Calculated properties

Task: estimate the r²SCAN+rVV10 result for the band of the O-H stretch of weakly hydrogen-bonded OH bonded to Si (one mode per cell) at the reacting site before the step O-SiMe3* + GaMe3 → O-GaMe2* + SiMe4 (earlier: SiMe3(NMe2) binds at O-H and loses NMe2 as HNMe2) on SiO2(101) (α-cristobalite, 4.9 single silanols/nm²) (1.6 nm² supercell).
Answer: d_avg of the bonds involved in the stretching mode 0.964 angstrom, Cartesian IFC between the bonded atoms in the bond direction 48.9 eV/Å² and hydrogen-bonded H···O separation 2.42 angstrom

Task: estimate the RPBE result for a silicon dangling bond with back bonds to two oxygen atoms and one silicon atom near the interface of SiO2 with Si0.75Ge0.25(110) strained to match the silicon lattice (1.4 Å into the amorphous SiO2 from interface 1, total charge 0, reaction: Si• + H2 → Si-H + H) (remark: one path at one site in one model; the same calculation in HSE06 missed its lab check).
Answer: total-energy change from separated reactants to separated products 1.00 eV

Task: estimate the DFT (r2SCAN) result for In-site Sn paired with O-site N in bixbyite diindium trioxide (space group Ia-3, cubic) (charge 0, C1 symmetry, local vibrational mode: the only one) (remark: its lab check passed, but had no case like this).
Answer: harmonic wavenumber ν̃ 711 cm⁻¹ and harmonic LVM frequency (defect nitrogen as ¹⁵N instead of ¹⁴N) 691 cm⁻¹

Q: What does DD-PBE0 on HSE06 geometries give for a vacant Hf site paired with Hf-site W in ordered Hf0.5Zr0.5O2 (space group Pc, monoclinic) (polar orthorhombic phase, Hf and Zr in alternate (001) planes, charge -1, spin 1/2, about C1 symmetry, nucleus: Hf with 7 O at 2.02 to 2.26 Å, 2.12 Å from the atom with the most spin) (remark: this charge is never the stable one)?
A: The atomic spin population (Voronoi partitioning) is -0.012 electrons.

Task: estimate the HSE06 ΔSCF on r²SCAN+rVV10 geometries result for a surface O atom (bonded to La, and to C of the adsorbate; 1.8 Å above the adsorbate-free surface's top heavy atom) beside intact adsorbed Mo(CO)6 on bare hexagonal La2O3(0001) (coverage 0.83 per nm²) (remark: its lab check passed, but had no case like this; the substrate's O line converged slowly; a bond of the surface opens; a little less sure, as it converged slowly).
Answer: XPS chemical shift of O 1s from the substrate component 2.26 eV

Task: estimate the harmonic transition-state theory on optB88-vdW//rev-vdW-DF2 result for the reaction MoCl4* → MoCl3* + Cl* on Si-terminated tetragonal MoSi2(112) precovered with 5.6 I per nm² (1.24 nm² cell) (remark: the same calculation in rev-vdW-DF2 missed its lab check on clean surfaces' barriers; the surface itself rearranges; the layer rearranges into a higher form than its reference, and a lower one may exist; the barrier may be too high, as the path starts above the reactants' lowest state; the saddle has no imaginary mode on a rigid slab; the search may have missed a lower arrangement of the layer; may be too fast, as any rise to the separated fragments isn't counted).
Answer: log10(k_1/s⁻¹), forward step, T = 200 °C 3.5, log10(k_1/s⁻¹), forward step, T = 300 °C 4.9 and log10(k_1/s⁻¹), forward step, T = 400 °C 6.0

Task: estimate the r²SCAN ΔSCF on r²SCAN+rVV10 geometries result for a C atom (in C5H7O2; bonded to O and 2 C; one of 2 alike) of reacted acetylacetone (enol) (split into C5H7O2 (on Hf) and H (on O)) on pristine monoclinic HfO2(001) (adsorbate coverage of 0.95 per nm²) (remark: not checked against measurements; the surface is metastable, as it has a lower form; other products may be lower; less sure, as electrons probably drifted into a level that the hole pulls down).
Answer: C 1s CLS relative to the C bonded to O and 2 C in gas-phase acetylacetone (Hacac), with C–O bond 1.25 Å and C–C bonds 1.43 to 1.50 Å 0.26 eV and final-state (screening) part of the C 1s shift (relative to C bonded to O and 2 C in gaseous Hacac, C-O 1.25 Å, C-C 1.43 to 1.50 Å) -1.50 eV

Q: What does harmonic transition-state theory on optB88-vdW//rev-vdW-DF2 give for the reaction HfCpNCl2* → HfCpCl2* + N* on Hf/N-terminated HfN(100) (remark: the same calculation in rev-vdW-DF2 missed its lab check on barriers; the saddle has no imaginary mode on a rigid slab)?
A: The log10(k_1/s⁻¹), forward step, T = 200 °C is -8.3, the log10(k_1/s⁻¹), forward step, T = 300 °C is -4.7, the log10(k_1/s⁻¹), forward step, T = 400 °C is -2.1 and the log10 of the backward rate constant in site⁻¹ s⁻¹ at 300 °C and unit coverages is 10.9.

Task: estimate the ωB97M-V//ωB97X-D3(BJ) result for the gas-phase dissociative electron attachment e⁻ + SbCl2(OSiMe3) → SbCl(OSiMe3) + Cl⁻ (remark: not checked against measurements).
Answer: 0 K thermochemical threshold energy -0.06 eV

Q: What does harmonic transition-state theory on rev-vdW-DF2 give for the loss of one Cl atom from adsorbed RhCl(PF3)2 to the Rh(211) surface, leaving Rh(PF3)2* and Cl*, at a silicon precoverage of 4.5 atoms per nm² (1.78 nm² surface supercell) (remark: this method missed its lab check on clean surfaces' barriers; the barrier may be far too high, as the path may not begin at the reactant's lowest pose; the barrier may be far too high, as the top wasn't joined to the reactant; no saddle, as the path falls straight to the products; may be too fast, as any rise to the separated fragments isn't counted)?
A: The log10 of the reactive sticking coefficient at 300 °C is 0.0.

Task: estimate the hybrid DFT (HSE06) result for O-site N with added H close to the a-SiO2/a-InGaZnO4 interface (1.3 Å from interface 1 on the amorphous InGaZnO4 side) (remark: one site in one model; the passivant doesn't stay bonded at the defect).
Answer: M_tot (spin) for charge state +6 0.00 μB

Task: estimate the RPBE//rev-vdW-DF2 result for the reaction Ni(CH2CHCH)* → Ni* + CH2CHCH* on Ni-terminated δ-Ni2Si(100) (axes b < a < c) precovered with 8.6 SiCl per nm² (1.05 nm² surface supercell) (remark: the layer rearranges into a lower form than its reference; the surface itself rearranges; the layer rearranges into a higher form than its reference, and a lower one may exist; the layer has a lower arrangement that the search missed; the barrier may be far too high, as the path may not begin at the reactant's lowest pose; the saddle has no imaginary mode on a rigid slab).
Answer: reverse activation energy relative to the separately adsorbed products 0.74 eV

Q: What does r²SCAN with HSE06 band edges give for Al-site Be in monoclinic YAl3N4 (space group Cm, monoclinic) (atomically ordered alloy, substitution at the 2a Wyckoff site, 4 neighbouring N atoms, average site–N distance 1.92 Å) (remark: such peaks were too low in GaN; this method missed its lab check on levels)?
A: The PL peak position for radiative electron capture by the 0 charge state is 1.77 eV.

Task: estimate the r²SCAN with semicore states result for a Zn atom (bonded to 5 O at 1.95 to 2.31 Å) in amorphous mixed oxide of indium, gallium and zinc in the atomic proportions 2:1:3 (pristine, quenched model 6) (remark: such values missed their lab check; a learned potential made the glass).
Answer: C_Q (e²qQ/h) of ⁶⁷Zn 27.0 MHz

Q: What does DFT (r2SCAN) give for N on O's site next to interstitial H in HfSiO4 (space group I41/amd) (charge +2) (remark: such values missed their lab check, which had only other elements; the frozen core may make Hf's shifts 10 to 20% too large)?
A: The initial-state Hf 4f BE shift vs. pristine bulk (one atom, 2.4 Å from defect center) is 0.65 eV and the initial-state Hf 4f BE shift vs. pristine bulk (one atom, 3.1 Å from defect center) is 0.82 eV.

Task: estimate the rev-vdW-DF2 result for Cu(iPr-amd) adsorbed on Al/Cu-terminated θ-CuAl2(101) (iPr-amd: N,N'-diisopropylacetamidinate).
Answer: smallest bond length between Cu of the adsorbate and Al of the surface 2.44 angstrom, nearest-neighbour distance from adsorbate Cu to surface Cu 2.60 angstrom, smallest bond length between N of the adsorbate and Al of the surface 1.95 angstrom, smallest bond length between N of the adsorbate and Cu of the surface 2.31 angstrom, longest carbon-carbon bond length in the adsorbate 1.53 angstrom and Cu–N bond distance in the adsorbate 2.00 angstrom

Q: What does hybrid DFT (HSE06) give for N vacancy close to the Si(111)/Si3N4 interface (at a depth of 3.2 Å in amorphous Si3N4 from interface 1, 3-fold coordinated by Si) (remark: one site in one model; this method missed its lab check)?
A: The (0/-1) charge transition level above the a-Si3N4 VBM is 2.38 eV and the trap depth below the conduction band of amorphous Si3N4, 0/-1 transition is 2.07 eV.

Q: What does RPBE//rev-vdW-DF2 give for F adatom on F-precovered (17.7 per nm²), Si-terminated Mo3Si(110) (1.35 nm² surface supercell) (remark: the same calculation in rev-vdW-DF2 missed its lab check on clean surfaces; the surface itself rearranges; the layer rearranges into a higher form than its reference, and a lower one may exist)?
A: The E_ads (negative if bound) is -3.24 eV and the adsorption energy relative to that on the clean surface (positive = destabilized) is 1.45 eV.

Task: estimate the DD-r²SCAN result for Sn-site Co in tetragonal rutile tin(IV) oxide (lowest formation energy configuration for each q) (remark: the supercell may bias an open shell's anisotropy; not checked against measurements).
Answer: lowest principal value of the force dipole tensor at defect charge q = 0 (positive when it dilates the crystal) -16.8 eV, middle principal value of the elastic dipole tensor P_ij at q = 0 (positive = expands the crystal) -15.0 eV and elastic dipole tensor, max. principal value (q = 0, > 0 for expansion) -12.4 eV

Task: estimate the TASK result for In substituting for Si, plus added H, near the SiO2/Si(001) interface in structural model 3 (d_int = 3.4 Å (in Si, from interface #1)) (remark: one site in one model; one charge is only metastable; the passivant doesn't stay bonded at the defect; its rebonding leaves an atom further out short of a bond; its depth differs with its charge; the same calculation in HSE06 missed its lab check).
Answer: (0/-1) charge transition level above the Si VBM 1.60 eV and (0/-2) charge transition level above the Si VBM 1.27 eV

Task: estimate the RPBE result for diffusion of Zn along the (10-12)[1-210] symmetric tilt GB in hcp Ru (remark: the same calculation in r2SCAN missed its lab check).
Answer: migration barrier of the Zn_Ru–V_Ru complex in the [1-210] direction 1.99 eV and migration barrier of the Zn_Ru–V_Ru complex in the [10-1-1] direction 2.34 eV

Task: estimate the rev-vdW-DF2 result for an ordered monolayer of the aminosilane C15H33NSi (O-H* + R-SiMe2(NMe2) → O-SiMe2R* + HNMe2, R = undec-10-enyl) on 4H-SiC(0001), with one OH on each top Si atom (remark: this kind of calculation missed its lab check; on the hexagonally stacked one of this polytype's two terraces; at one density or more, the reference surface relaxed to a lower form).
Answer: grafting density giving the lowest per-molecule energy (of 2.04, 2.44 and 3.05) 2.04 molecules/nm²

Task: estimate the DFT (r2SCAN) result for Y-site Si paired with O-site F in bixbyite yttrium sesquioxide (charge 0, C1 symmetry, local vibrational mode: the 2nd highest of 3) (remark: its lab check passed, but had no case like this).
Answer: harmonic wavenumber ν̃ 755 cm⁻¹ and ω_harm (defect ²⁸Si → ³⁰Si) 745 cm⁻¹

Task: estimate the LAK on r²SCAN geometries result for an O atom (bonded to 1 Ga and 2 Zn at 1.82 to 1.93 Å) in amorphous Ga-Zn-O with Ga:Zn = 1:1 (pristine, quenched model 5) (remark: such values missed their lab check; a learned potential made the glass; the sign means little, as η is near 1).
Answer: NQCC C_Q for ¹⁷O -3.64 MHz